Calculated properties

Cs$_{2}$TlCrF$_{6}$ in Fm$\bar{3}$m; DFT (PBEsol); shear modulus (Hill average) 15.31 GPa; Young's modulus (Hill average) 40.87 GPa; elastic constant C11 78.14 GPa; elastic constant C12 22.76 GPa; elastic constant C44 10.07 GPa; largest spin moment on one atom 2.702 μB
ZrV3Rh12 in Im-3m; r2SCAN meta-GGA; volume 13.9 Å³/atom
AuAg4 in I4/mmm; vdW-DF-C09; density of states within about 0.2 eV of the Fermi level 0.239 states/eV per atom
Ba$_{2}$RuFeO$_{6}$ in I4/mmm; r2SCAN meta-GGA; lattice constant a 5.680 Å; lattice constant c 8.037 Å; density 6.757 g/cm³; mean distance to the nearest neighbour 2.158 Å